{"formula": "amorphous In-Ga-O with In:Ga = 2:1", "case": "O atom (bonded to 3 In and 1 Ga at 2.06 to 2.13 Å), defect-free, quenched sample 2", "xc": "LAK on r2SCAN geometries", "remark": "such values missed their lab check; a learned potential made the glass", "¹⁷O NMR quadrupolar coupling parameter C_Q [MHz]": 1.22}
{"formula": "gas-phase dissociation WO2(NMe2) → WO(NMe2) + O", "xc": "ωB97M-V//ωB97X-D3(BJ)", "remark": "not checked against measurements", "bond dissociation energy D_0 [eV]": 7.45}
{"formula": "gas-phase dissociation HNEt2 → NHEt + C2H5", "case": "parent molecule: diethylamine", "xc": "CCSD(T)//ωB97X-D3(BJ)", "remark": "not checked against measurements", "bond dissociation energy D_0 [eV]": 3.46}
{"formula": "reactant-side complex along the gas-phase abstraction path from TaCl5 + CH3 to TaCl4 + CH3Cl", "case": "doublet", "xc": "ωB97X-D3(BJ)", "interatomic distance R(Ta-Cl) for the bond cleaved during the reaction [Å]": 2.31, "Ta–Cl Mayer BO (bond cleaved in the reaction)": 1.16, "C–Cl distance (bond formed in the reaction) [Å]": 3.26, "carbon-chlorine bond order from Mayer analysis for the bond that the reaction forms": 0.00}